Calculated properties

Q: What does RPBE ΔSCF on r2SCAN+rVV10 geometries give for a surface Ru atom (bonded to 6 Al and 4 Ru, and to Cl and Al of the adsorbate; 0.1 Å above the adsorbate-free surface's top heavy atom; one of 2 alike) beside intact adsorbed AlCl3 on clean RuAl(110) (adsorbed at a surface density of 1.00 × 10¹⁴ per cm²) (remark: its lab check passed, but had no case like this; at best metastable, as a reacted form is lower)?
A: The Ru 3d5/2 core-level shift with respect to the substrate line is 0.12 eV.